First-principles data

Formula	Space group	Theory	ΔHf [eV/atom]
triclinic K7Ag3O8	No. 1	DFT-r2SCAN	-1.01
LaY2Te3	P-3m1	r2SCAN+rVV10	-1.65
C4H12AlN	P21/c	r2SCAN+rVV10	-0.18
NaMg2AlS4	I-42m	DFT-r2SCAN	-1.52
orthorhombic LiMgInO3	No. 44	DFT-r2SCAN	-2.28
hexagonal GdPdIn	No. 189	DFT-r2SCAN	-0.86
monoclinic SrPuCl4	No. 15	r2SCAN+rVV10	-2.64
orthorhombic Dy2B4C	No. 71	DFT-r2SCAN	-0.67
orthorhombic MnInCrSe3	No. 63	DFT-r2SCAN	-0.69
monoclinic Cu3S2Cl2	No. 10	DFT-r2SCAN	-0.46
orthorhombic MnCoGe	No. 46	DFT-r2SCAN	-0.24
LiTlSnF4	P21/m	DFT-r2SCAN	-2.44
trigonal KTbMgBr6	No. 163	r2SCAN+rVV10	-1.96
Sr2AgAu	Pmc21	DFT-r2SCAN	-0.56
tetragonal YPdAuSi2	No. 119	DFT-r2SCAN	-0.81
rhombohedral BiCmTe3	No. 160	r2SCAN+rVV10	-0.87
orthorhombic Yb3Pd4Ge4	No. 71	DFT-r2SCAN	-0.85
monoclinic NbTe4Br	No. 15	r2SCAN+rVV10	-0.45
orthorhombic Ca6Pd5	No. 71	DFT-r2SCAN	-0.62
Ni4Pt4Cu	I4/mmm	DFT-r2SCAN	-0.06
orthorhombic Y6ScPd3	No. 36	DFT-r2SCAN	-0.49
triclinic BiInSn2Br8	No. 2	r2SCAN+rVV10	-0.76
rhombohedral Ag2PuI6	No. 146	r2SCAN+rVV10	-0.73
Ti5Nb5Mo2	C2/m	DFT-r2SCAN	0.00
La2NiRu3	R-3m	DFT-r2SCAN	-0.20
PtAuF6	C2/c	DFT-r2SCAN	-1.24
trigonal Na3InCl6	No. 163	r2SCAN+rVV10	-1.88
CaPbIn2O6	R3	DFT-r2SCAN	-1.88
orthorhombic ScRhGa2	No. 63	DFT-r2SCAN	-0.81
monoclinic CsTm(SeO3)Cl2	No. 14	DFT-r2SCAN	-2.26
monoclinic MgSc2Zr3N6	No. 12	DFT-r2SCAN	-1.93
monoclinic Ti3Bi	No. 11	DFT-r2SCAN	-0.16